Computed values

Crystal & Space group & Method & Formation energy [eV per atom] & measured \\
\hline
Cs5AgTe2Se & Cccm & DFT (r2SCAN) & -1.03 & - \\
chalcopyrite copper gallium ditelluride & I-42d & r²SCAN+rVV10 & -0.32 & formation enthalpy = -168.2 kJ/mol, or -0.4358 eV/atom \\
monoclinic Br2GeH3N & P2_1/m & r²SCAN+D4 & -0.54 & - \\
orthorhombic Ni2TaTe2 & Pnma & r²SCAN+rVV10 & -0.39 & - \\
B3O4F & Pnma & DFT (r2SCAN) & -2.62 & - \\
tetragonal Ba3O3Si & I-42m & DFT (r2SCAN) & -2.51 & - \\
Lu4S3Cl6 & P1 & DFT-PBE & -2.17 & - \\
trigonal I10La6Pd & P-3m1 & r²SCAN+rVV10 & -1.54 & - \\